DFT results

Formula & Symmetry & Theory & Lowest zone-center optical phonon frequency (negative if imaginary) [cm-1] \\
\hline
ScZrMo$_{4}$ & F-43m, #216 & PET-MAD-S 1.6 (machine-learned potential) & 154.3 \\
Zr$_{2}$AuAs$_{4}$ & P-4m2, #115 & r²SCAN & 48.17 \\